Q: What does PET-MAD-S 1.6 (machine-learned potential) give for Bi2YS4Cl (C2/m) (pressure: 1.5 GPa)?
A: The volume is 24 Å³/atom.

Task: estimate the SevenNet-l3i5 (machine-learned potential) result for yttrium lead carbide (Y2PbC) (P6_3/mmc).
Answer: lowest optical phonon at the zone centre (negative if imaginary) 42.02 cm⁻¹

Q: What does hybrid DFT (HSE06) give for In4BAs3Sb2 (Cm) ((001) plane strained biaxially by -1%)?
A: The calculated band gap is 0.2 eV.

Q: What does DFT (PBEsol) give for CrS (chromous sulfide) (P6_3/mmc) (with the lattice vectors of CrSe)?
A: The net moment is 1.8 μB/atom.

Task: estimate the PET-MAD-S 1.6 (machine-learned potential) result for lanthanum copper fluoride (LaCuF4) (P4/mmm) (remark: without LO-TO splitting).
Answer: top optical phonon 385 cm-1

Task: estimate the r²SCANh result for Cu2TiSe2Te (Imm2) ((001) plane strained biaxially by +3%).
Answer: calculated smallest direct gap 1.315 eV

Task: estimate the DFT (LDA) result for LaAu4Pb3 intermetallic (P4/mmm) (remark: doubtful: it includes the strain energy of another functional's geometry).
Answer: energy of formation -0.2 eV/atom

Q: What does DFT (PBEsol) give for Ag2ZnGeSe2Te2 (P1)?
A: The density is 5.850 g/cm³, the mean distance to the nearest neighbour is 2.508 Å, the lattice constant a is 7.375 Å, the lattice constant b is 7.414 Å, the lattice constant c is 8.455 Å and the mean distance from the Zn site to its 3 nearest neighbours is 2.507 Å.

Q: What does DFT (PBEsol) give for HfCr3C2N2 (R-3m) (remark: not the ground state; without LO-TO splitting)?
A: The top optical phonon is 666 cm-1.

Task: estimate the PET-MAD-S 1.6 (machine-learned potential) result for W2CoIr (Pmma) (-2.25% biaxial strain in the (010) plane).
Answer: volume 14 Å³/atom

Q: What does PET-OMat-S (machine-learned potential) give for ZrCo2Ge3 (I4/mmm) (-2% biaxial strain in the (001) plane)?
A: The energy relative to the unstrained cell is 7.952 meV/atom and the mean in-plane stress, positive in tension is -4.284 GPa.

Q: What does DFT (r2SCAN) give for Y3In5 (Cmmm)?
A: The calculated band gap is 0.0 eV.

Q: What does hybrid DFT (HSE06) give for Ga3Al5As3Sb5 (R3m) (remark: doubtful: it includes the strain energy of another functional's geometry)?
A: The energy of formation is -0.3 eV/atom.

Q: What does DFT (r2SCAN) give for In4Bi (P-3m1) (+3.6% shear strain between [0001] and [11-20])?
A: The reflectance at 589 nm is 85.47 %, the refractive index at 589 nm is 1.653, the extinction coefficient at 589 nm is 6.202, the refractive index at 193 nm is 0.162 and the extinction coefficient at 193 nm is 1.902.

Task: estimate the SevenNet-0 (machine-learned potential) result for beryllium sodium fluoride (BeNa2F4) (I-42m) (remark: doubtful: the cell is unstable against strain in DFT).
Answer: elastic constant C11 83.17 GPa, elastic constant C12 18.73 GPa, elastic constant C13 -0.24 GPa, elastic constant C33 21.42 GPa and elastic constant C44 -10.11 GPa

Q: What does DFT (r2SCAN) give for Rh4CuZnGa2 intermetallic (P4/mmm) (P4/mmm-ordered, unlike-pair fraction 67%)?
A: The volume is 13 Å³/atom.

Q: What does DFT (PBEsol) give for β-NaFeO2-type magnesium silicon nitride (+1.6% [001] uniaxial strain, lateral dimensions fixed)?
A: The hole mass (harmonic mean over directions) is 1.436 m_e, the energy relative to the unstrained cell is 2.610 meV/atom and the uniaxial stress, positive in tension is 5.086 GPa.

Q: What does LDA (VWN) give for Mn5Co3PtNi (P4mm)?
A: The net moment is 2.1 μB/atom.

Task: estimate the rev-vdW-DF2 result for TiOCl (titanium(III) oxide chloride) (Pmmn) ([010] axis strained uniaxially by -2.25%).
Answer: energy relative to the unstrained cell 7.526 meV/atom and uniaxial stress, positive in tension -6.229 GPa

Q: What does DFT (PBEsol) give for BePb3S2Se2 (R3m)?
A: The energy of formation is -0.4 eV/atom.

Task: estimate the DFT (PBEsol) result for Zn7S3Se4 (Imm2) ((001) plane strained biaxially by +0.5%).
Answer: mean electron mass 0.12 m_e

Task: estimate the SCAN+rVV10 result for lead magnesium sulfide (PbMgS2) (I-42d).
Answer: mean electron mass 0.51 m_e

Task: estimate the DFT (PBEsol) result for Cu2CdSiTe4 (Ama2) ([100]–[010] shear strain: +2.25%) (remark: doubtful: the gap is so narrow that the bands may be inverted).
Answer: mean electron mass 0.07 m_e

Task: estimate the M06-SX result for Pb3SnTe4 (C2/m) (+1% biaxial strain in the (001) plane).
Answer: calculated band gap 0.9 eV